Simulation summary

formula & space group & case & theory & remark & result \\
\hline
hexagonal ZrPdGa & P6$_{3}$/mmc, hexagonal & - & revTPSS & - & density of electronic states g(E) within roughly 0.2 eV on either side of the Fermi level 0.544 states/eV per atom \\
rhombohedral Sc$_{4}$AuCu$_{2}$Zn & R$\bar{3}$m, rhombohedral & - & WC & - & density of electronic states g(E) within roughly 0.2 eV on either side of the Fermi level 0.780 states/eV per atom \\
Y2AuZn & Fm-3m & - & BLYP & - & density of electronic states g(E) within roughly 0.2 eV on either side of the Fermi level 0.738 states/eV per atom; Fermi velocity averaged over the Fermi surface 4.102 10⁵ m/s; G$_{VRH}$ 24.63 GPa; polycrystalline Young's modulus (Hill) 65.99 GPa; elastic stiffness coefficient c$_{11}$ 91.07 GPa; elastic stiffness coefficient c$_{12}$ 57.20 GPa \\
trigonal K$_{2}$IrF$_{6}$ & P$\bar{3}$m1, trigonal & - & PBEsol & - & density of electronic states g(E) within roughly 0.2 eV on either side of the Fermi level 0.804 states/eV per atom; spin polarization around the Fermi energy -97.45 %; maximum spin magnetic moment on a single atom 0.690 μB \\
orthorhombic Zr$_{2}$Al$_{3}$ & Fdd2, orthorhombic & (001)-plane biaxial strain: -3%, cell clamped out of plane & PBEsol & - & density of electronic states g(E) within roughly 0.2 eV on either side of the Fermi level 0.538 states/eV per atom; energy relative to the unstrained structure 31.15 meV/atom; average in-plane normal stress (+ tensile, − compressive) -9.775 GPa \\
VNi5Cu2 & I4/mmm & +1.2% biaxial strain in the (001) plane & PBEsol & - & density of electronic states g(E) within roughly 0.2 eV on either side of the Fermi level 0.676 states/eV per atom; energy relative to the unstrained structure 1.913 meV/atom; average in-plane normal stress (+ tensile, − compressive) 2.417 GPa \\
SrPtGe3 & I4mm & - & vdW-DF-cx & - & density of electronic states g(E) within roughly 0.2 eV on either side of the Fermi level 0.330 states/eV per atom \\
hexagonal NbSe & P6$_{3}$/mmc, hexagonal & - & vdW-DF3-opt1 & - & density of electronic states g(E) within roughly 0.2 eV on either side of the Fermi level 0.773 states/eV per atom; Fermi velocity averaged over the Fermi surface 4.811 10⁵ m/s \\
monoclinic Cu$_{2}$ZnGeSTe$_{3}$ & Cm, monoclinic & -2.4% isotropic strain within the (001) plane & PBEsol & - & density of electronic states g(E) within roughly 0.2 eV on either side of the Fermi level 0.088 states/eV per atom; energy relative to the unstrained structure 6.671 meV/atom; average in-plane normal stress (+ tensile, − compressive) -1.827 GPa \\
LuCu2Al3 & P6/mmm & - & r²SCAN+SOC & - & density of electronic states g(E) within roughly 0.2 eV on either side of the Fermi level 0.236 states/eV per atom \\
cubic V$_{3}$Ag & Pm$\bar{3}$m, cubic & at 5 gigapascals & PBEsol & - & density of electronic states g(E) within roughly 0.2 eV on either side of the Fermi level 1.597 states/eV per atom; Fermi velocity averaged over the Fermi surface 2.499 10⁵ m/s \\
1T-SiTe$_{2}$ & - & - & BEEF-vdW & - & density of electronic states g(E) within roughly 0.2 eV on either side of the Fermi level 0.473 states/eV per atom; Fermi velocity averaged over the Fermi surface 5.133 10⁵ m/s \\
tetragonal Cu$_{2}$AuAl & P4/mmm, tetragonal & using the Pd$_{2}$AuAl cell parameters & SOGGA & - & density of electronic states g(E) within roughly 0.2 eV on either side of the Fermi level 0.279 states/eV per atom; Fermi velocity averaged over the Fermi surface 8.868 10⁵ m/s; elastic stiffness coefficient c$_{11}$ 139.0 GPa; elastic stiffness coefficient c$_{12}$ 76.35 GPa; elastic stiffness coefficient c$_{13}$ 96.59 GPa; elastic stiffness coefficient c$_{33}$ 86.13 GPa \\
β-SrSi2 & I41/amd & - & HSE06 & - & density of electronic states g(E) within roughly 0.2 eV on either side of the Fermi level 0.252 states/eV per atom \\
AlB2 & P6/mmm & +2% uniaxial strain along [1-100] & PBEsol & - & density of electronic states g(E) within roughly 0.2 eV on either side of the Fermi level 0.124 states/eV per atom; energy relative to the unstrained structure 5.815 meV/atom; uniaxial stress σ (positive in tension) 10.61 GPa \\
tetragonal TaPd$_{6}$Zn & P4/mmm, tetragonal & at 3 gigapascals & HSE06 & - & density of electronic states g(E) within roughly 0.2 eV on either side of the Fermi level 0.213 states/eV per atom \\
tetragonal Ti$_{4}$RuRh & P4/mmm, tetragonal & - & OFR2 & - & density of electronic states g(E) within roughly 0.2 eV on either side of the Fermi level 0.744 states/eV per atom \\
monoclinic Fe$_{4}$PtNi$_{5}$ & C2/m, monoclinic & - & BEEF-vdW & - & density of electronic states g(E) within roughly 0.2 eV on either side of the Fermi level 0.744 states/eV per atom; spin polarization around the Fermi energy -58.66 %; maximum spin magnetic moment on a single atom 2.780 μB \\
hexagonal Y$_{3}$Pt$_{2}$Ag$_{3}$ & P$\bar{6}$2m, hexagonal & - & PBEsol & - & density of electronic states g(E) within roughly 0.2 eV on either side of the Fermi level 0.675 states/eV per atom \\
cubic TiFeCoGe & F$\bar{4}$3m, cubic & - & PBEsol & - & density of electronic states g(E) within roughly 0.2 eV on either side of the Fermi level 0.523 states/eV per atom; Fermi velocity averaged over the Fermi surface 2.137 10⁵ m/s; spin polarization around the Fermi energy 96.71 %; G$_{VRH}$ 80.48 GPa; polycrystalline Young's modulus (Hill) 215.4 GPa; elastic stiffness coefficient c$_{11}$ 282.0 GPa \\
hexagonal Pt$_{2}$PbGa$_{2}$ & P6$_{3}$/mmc, hexagonal & using the Pt$_{2}$PbSi$_{2}$ cell parameters & HSE06 & - & density of electronic states g(E) within roughly 0.2 eV on either side of the Fermi level 0.281 states/eV per atom \\
orthorhombic WAlO$_{4}$ & Cmmm, orthorhombic & uniaxial strain ε = -0.75% along [010] & r²SCAN+SOC & - & density of electronic states g(E) within roughly 0.2 eV on either side of the Fermi level 0.166 states/eV per atom \\
Ti$_{2}$GaC MAX phase & - & - & MS2 & - & density of electronic states g(E) within roughly 0.2 eV on either side of the Fermi level 0.329 states/eV per atom \\
trigonal Sn$_{3}$S$_{2}$Te$_{4}$ & P3m1, trigonal & uniaxial strain ε = +1.5% along [11$\bar{2}$0] & vdW-DF-C09 & - & density of electronic states g(E) within roughly 0.2 eV on either side of the Fermi level 0.409 states/eV per atom \\
tetragonal Mg$_{3}$LiCu$_{2}$ & P4/mmm, tetragonal & using the Mg$_{3}$LiAg$_{2}$ cell parameters & OFR2 & - & density of electronic states g(E) within roughly 0.2 eV on either side of the Fermi level 0.358 states/eV per atom \\
orthorhombic MoAu$_{5}$ & Cmmm, orthorhombic & - & LDA & not the ground state & density of electronic states g(E) within roughly 0.2 eV on either side of the Fermi level 0.891 states/eV per atom; spin polarization around the Fermi energy -11.81 %; maximum spin magnetic moment on a single atom 1.356 μB \\
tetragonal ZrMnPd$_{6}$ & P4/mmm, tetragonal & - & PBEsol & - & density of electronic states g(E) within roughly 0.2 eV on either side of the Fermi level 0.680 states/eV per atom; spin polarization around the Fermi energy 15.12 %; maximum spin magnetic moment on a single atom 3.863 μB; magnetocrystalline anisotropy energy (MAE, easy axis positive) -0.009 meV/atom; uniaxial magnetocrystalline anisotropy constant K$_{u}$ (positive for easy axis) -0.095 MJ/m³; local orbital moment on the most magnetic species 0.013 μB \\
CdIn8 & I4/mmm & - & PBEsol & doubtful & density of electronic states g(E) within roughly 0.2 eV on either side of the Fermi level 0.414 states/eV per atom \\
rhombohedral MoCu & R$\bar{3}$m, rhombohedral & - & LDA & - & density of electronic states g(E) within roughly 0.2 eV on either side of the Fermi level 0.735 states/eV per atom; Fermi velocity averaged over the Fermi surface 5.808 10⁵ m/s \\
Nb2NiAl3 & R-3m & - & r²SCAN & - & density of electronic states g(E) within roughly 0.2 eV on either side of the Fermi level 0.540 states/eV per atom; G$_{VRH}$ 119.5 GPa; polycrystalline Young's modulus (Hill) 290.3 GPa; elastic stiffness coefficient c$_{11}$ 325.5 GPa; elastic stiffness coefficient c$_{12}$ 72.58 GPa; elastic stiffness coefficient c$_{13}$ 99.94 GPa \\
orthorhombic MnPt$_{2}$Al & Cmmm, orthorhombic & +3% isotropic strain within the (010) plane & PBEsol+SOC & not the ground state & density of electronic states g(E) within roughly 0.2 eV on either side of the Fermi level 0.534 states/eV per atom; maximum spin magnetic moment on a single atom 3.687 μB; largest magnitude of the atomic orbital moment μ$_{L}$ 0.037 μB \\
hexagonal AuZnAs & P6$_{3}$mc, hexagonal & - & r²SCAN & - & density of electronic states g(E) within roughly 0.2 eV on either side of the Fermi level 0.130 states/eV per atom; elastic stiffness coefficient c$_{11}$ 129.1 GPa; elastic stiffness coefficient c$_{12}$ 136.0 GPa; elastic stiffness coefficient c$_{13}$ 45.19 GPa; elastic stiffness coefficient c$_{33}$ 76.15 GPa; elastic stiffness coefficient c$_{44}$ 17.09 GPa \\